Co2Ni (Cmcm) by r2SCAN meta-GGA → E_form -0.02 eV per atom
Ta4SiBi2 (I4/mcm), no spin by r²SCAN+rVV10 → cell volume per atom 19.5 Å3/atom
Sr2FeO3F (P4/nmm) by r²SCAN+U → calculated minimum vertical gap between the valence and conduction bands 2.83 eV
Sr3Y2Si3 (Pnma) by r2SCAN meta-GGA → cell volume per atom 29.5 Å3/atom
Na2SiH6 (P-3m1) by r2SCAN meta-GGA → cell volume per atom 9.4 Å3/atom
Ca2CoFe2N3 (Cmm2) by r2SCAN meta-GGA → calculated electronic band gap 0.00 eV
Zr2Zn2Sn (Cmmm) by PET-MAD, harmonic, on a structure that the potential relaxed and DFT didn't → minimum optical mode frequency at Γ from a machine-learning force field (MLFF, imaginary modes negative) 87 1/cm, highest Γ-point phonon frequency without LO-TO splitting (machine-learning potential) 246 1/cm, minimum phonon frequency over cell-doubling q-points with a machine-learned interatomic potential (negative values denote imaginary frequencies) 22 1/cm, most negative phonon frequency (MLIP, 0 if no imaginary modes) 0 1/cm, phonon ω_max (MLIP) 246 1/cm, mean phonon frequency ⟨ω⟩ (MLIP) 145 1/cm
Cr3Mn2 (I4/mmm) by r²SCAN+rVV10 → magnetic moment 0.00 μ_B/atom
La5P3Te (C2/m) by HSE06 hybrid DFT → E_form -1.63 eV per atom
CsMgCl3·6H2O (C2/c) by r2SCAN meta-GGA → E_form -1.34 eV per atom
CrRuSbO6 (P42nm) by r²SCAN+U → maximum on-site magnetic moment 2.38 μB, μ_0M_s 0.12 T, E(lowest non-FM order) − E(FM) -83 meV per magnetic atom
Pd2Te (Pnma), (010) surface by r2SCAN meta-GGA → γ_surf 0.34 J m-2
Cr2Al (P-3m1), (11-20) surface by r²SCAN+rVV10 → vacuum work function 4.67 eV
SrSc2SiO6 (P-1) by r2SCAN meta-GGA → cell volume per atom 13.2 Å3/atom
Rb2TiIr3O12 (R-3m) by r2SCAN meta-GGA → maximum on-site magnetic moment 0.69 μB, μ_0M_s 0.00 T, E(lowest non-FM order) − E(FM) -10 meV per magnetic atom
FeGaAl (Fdd2), spin polarisation off by r2SCAN meta-GGA → cell volume per atom 12.6 Å3/atom